Calculated properties

BaTi4O9 [Pmmn] by r2SCAN meta-GGA => me* 2.19 m0
Hg₂SnGeP₄ [I-4, tetragonal] by HSE06 hybrid DFT => me* 0.05 m0
TlBiF₆ [R-3, rhombohedral] by HSE06 hybrid DFT => me* 1.47 m0
InNbO4 [P2/c], -0.8% uniaxial strain along [100] by DFT (PBEsol) => me* 1.11 m0
Mg2ZrTiO6 [R3], -2.4% biaxial strain in the (11-20) plane by r2SCAN meta-GGA (remark: doubtful) => me* 4.69 m0
LaSnSbO₆ [P-31c, trigonal] by r2SCAN meta-GGA => me* 0.45 m0
Bi₄Te₄SeS [P2/m, monoclinic], uniaxial strain ε = -2.25% along [010] by rev-vdW-DF2 (remark: doubtful: the gap is so narrow that the bands may be inverted) => me* 0.07 m0
KCdPS₄ [I-4, tetragonal] by DFT (PBEsol) => me* 0.59 m0